DFT results

Formula & System & Theory & Remark & Oxygen-17 quadrupolar coupling C_Q [MHz] & EFG tensor asymmetry \\
\hline
InGaZnO4 (amorphous, low density, 4.75 g/cm³) & O atom (bonded to 2 In and 1 Ga; 3.56 Å from the defect) at interstitial H (charge -1; as H on metal; nearest metals In at 1.7 Å, Zn at 2.8 Å, Ga at 3.6 Å and Ga at 3.8 Å) & DFT-r2SCAN & such values missed their lab check; a learned potential made the glass; usually not the lowest form at this charge & 5.09 & 0.11 \\